Calculated properties

Task: estimate the r²SCAN+rVV10 + transition-state theory with a kT/h prefactor result for a vacant O site near the boundary between a nitrided SiO₂ film and the polar faces of the 4H polytype of SiC (0.4 Å into the amorphous SiO2 from interface 1, the Si face, (0001), of 4H-SiC against nitrided SiO2, total charge 0, reaction: Si-Si + H2O → Si-OH + H-Si) (remark: one path at one site in one model; may include a change elsewhere in the stack; an end point may not be fully relaxed; not checked against measurements).
Answer: log10 kf (kf in s⁻¹, ZPE-corrected) at 125 °C 2.3, log10 kf (kf in s⁻¹, ZPE-corrected) at 400 °C 6.8, common logarithm of the zero-point-corrected back-reaction rate in s⁻¹ at 125 °C -10.9 and common logarithm of the zero-point-corrected back-reaction rate in s⁻¹ at 400 °C -0.9

Q: What does transition-state theory on r²SCAN+rVV10 give for the reaction Ru(EtCp)2 → C14H17Ru* + H* (by C-H scission, and then H2O leaves to the gas; Ru(EtCp)2 = bis(ethylcyclopentadienyl)ruthenium) at a full inhibitor layer of acetylacetone (enol) (bound by Hacac + OH* → C5H7O2* + H2O; 2.8 per nm²), less one molecule per cell, on wurtzite-structure (B4) CoO(0001) with 5.7 bridging OH per nm², standing in for the native oxide of cobalt (1.40 nm² slab cell, gas phase at 10 Pa) (remark: not checked against measurements; an unconfirmed saddle; with estimated vibrations)?
A: The lg(r_net / s⁻¹) per site, competing pathways excluded, T = 150 °C is -10.3, the lg(r_net / s⁻¹) per site, competing pathways excluded, T = 250 °C is -7.7 and the lg(r_net / s⁻¹) per site, competing pathways excluded, T = 350 °C is -6.0.

Task: estimate the r²SCAN-D4/SMD//B3LYP-D4 result for Si-N bond breaking by H2O (H₂SO₄-assisted, aqueous, Si3N4 cluster model Si(NH₂)₂F-NHSiH₃) (1 M pre-complexed etchant, +3 explicit H2O, associative route) (remark: this method missed its lab check; probably overstates the barrier, as another protonated group would leave first; ωB97M-V's Si-N barriers are far below those from measured etch rates).
Answer: ΔG‡ at 25 °C (maximum rise in G from the reactants or any prior minimum) 70.4 kJ mol⁻¹ and log10 k (Eyring, per bond, k in s⁻¹, 25 °C, 1 M preassociated etchant) 0.5

Q: What does ωB97X-D3(BJ) give for the product complex of the gas-phase reaction RuCp2 + Si(NH2)4 → Ru(NHSi(NH2)3)Cp + CpH (singlet; second reactant: a molecular model of an amino group; surface modeled: silicon nitride)?
A: The entropy difference ΔS vs. free reactants (298 K, 1 bar) is -162.0 J/(mol K), the length of the additional Ru-N bond between the two reactants is 2.16 Å, the MBO(Ru–N) for the additional bond between reactants 1 and 2 is 0.48 and the q_Hirshfeld (first reactant fragment) is 0.14 e.

Q: What does HSE06-D3//r²SCAN+rVV10 give for SiH₄ on unpassivated amorphous Al₂O₃ (coverage 0.90 per nm², reacted: split into SiH3 (on O) and H (on Al), 1 Si-H bond opened) (remark: not checked against measurements; one small patch, and a learned potential made the glass; other products may be lower)?
A: The reactive chemisorption energy, gas-phase reference (negative = exothermic) is -1.51 eV.

Q: What does r²SCAN+rVV10//rev-vdW-DF2 give for the reaction (MeCp)* → cyclo[C(CH2)CHCHCHCH]* + H* on Ir(211) (remark: the same calculation in rev-vdW-DF2 missed its lab check)?
A: The transition-state energy relative to the adsorbed reactant is 0.67 eV.

Task: estimate the GGA-PBEsol result for wurtzite GaN doped with 16.7% Gd on the cation sites (film orientation (0001), 0% biaxial strain, Ga₄₀Gd₈N₄₈ simulation cell, one quasi-random structure) (remark: not checked against measurements).
Answer: c-axis longitudinal speed of sound under open-circuit conditions 6.55 km s⁻¹

Q: What does PBE0-D3(BJ)//ωB97X-D3(BJ) give for the gas-phase ion-pair formation e⁻ + SiI(NMe2)2 → Si(NMe2)2⁺ + I⁻ + e⁻ (remark: not checked against measurements)?
A: The 0 K thermochemical threshold energy is 6.10 eV.

Q: What does B2GP-PLYP-D3(BJ)//ωB97X-D3(BJ) give for the gas-phase dissociation SiMeBr3 → SiMeBr2 + Br (remark: not checked against measurements)?
A: The 0 K bond dissociation energy is 3.91 eV.

Task: estimate the ωB97M-V//r²SCAN+rVV10 result for the reaction Ga (adatom) + Al (top layer) → Ga (top layer) + Al (adatom) (an adatom's exchange into the top layer) on adsorbate-free AlN(101̄0) (surface supercell of 1.23 nm²) (remark: not checked against measurements).
Answer: energy of reaction 1.88 eV and ΔEr to the product at the lowest-energy site found 1.56 eV

Q: What does ωB97M-V//ωB97X-D3(BJ) give for the gas-phase reaction Co(SiH₃)(CO)₄⁻ → Co(SiH₃)(CO)₃⁻ + CO (remark: not checked against measurements; the double hybrid and the other functionals disagree)?
A: The reaction energy for dissociation at 0 K is 0.11 eV.

Task: estimate the ωB97X-D3(BJ) result for the transition state of the gas-phase ligand exchange MoF6 + SiH2Cl2 → MoClF5 + SiH2ClF (singlet path).
Answer: imaginary-mode wavenumber (magnitude) 161 1/cm and q_Hirshfeld (first reactant fragment) 0.00 e

Q: What does B3LYP-D4/C-PCM give for the second intermediate in the aqueous cleavage of the Si-O bond of Si(OSiH3)2(OH)-OH (a cluster model of SiO2) by HF with H3O⁺ (3 further explicit waters, etchant at 1 mol/L, its parts already together, associative path; at this point: adduct)?
A: The length of the Si–O bond to the leaving group is 1.655 Å, the length of the new Si-F bond is 1.695 Å and the entering group–reaction centre–leaving group bond angle is 95 deg.

Q: What does PBE0-D3(BJ)//ωB97X-D3(BJ) give for the TiO + H⁺ + 2e⁻ channel in the electron ionization of gas-phase Ti(O)H (remark: not checked against measurements)?
A: The 0 K thermochemical threshold energy is 16.02 eV.

Q: What does a collision-limit estimate on ωB97M-V//PBE0-D3(BJ) give for the gas-phase reaction CoCp2 → CoCp + Cp (remark: not checked against measurements; unsure, as CCSD(T) disagrees; a ground state's spin is unsure)?
A: The log10 of an upper bound on the high-pressure rate constant in s⁻¹ at 200 °C is -18.2, the log10 of an upper bound on the high-pressure rate constant in s⁻¹ at 300 °C is -11.5 and the log10 of an upper bound on the high-pressure rate constant in s⁻¹ at 400 °C is -6.8.

Q: What does ωB97X-D3(BJ) give for gaseous Sn(tBu)(NMe2)2 (name: (tert-butyl)bis(dimethylamido)tin)?
A: The lowest integrated Hirshfeld spin density on a dimethylamido (NMe2) ligand is 0.13 and the highest Hirshfeld spin population of any NMe2 group is 0.14.